DFT results

copper at the coincidence-lattice interface of iridium (111) with the nitrogen-terminated (0001) face of WC-type TaN, substitutional at the most loosely packed Ir site, 1.02 nm² per solute, 16:13 supercell matching, rotation 13.9°, in-plane strain in TaN of 2.7% and 2.7% | r²SCAN (remark: not checked against measurements; an idealized interface, with no sites tried inside the TaN) | segregation energy from a substitutional site in bulk Ir (negative if bound) -0.70 eV
Cr at the coincidence interface of Ir(111) with O-terminated α-quartz SiO2(0001), one solute atom per 0.83 nm², matched at 13:4 surface cells, rotated by 13.9°, SiO2 strained by -0.4% and -0.4% | RPBE (remark: not checked against measurements; an idealized interface, with no sites tried inside the SiO2; the partner has distorted) | segregation energy from a substitutional site in bulk Ir (negative if bound) (most stable site) -0.93 eV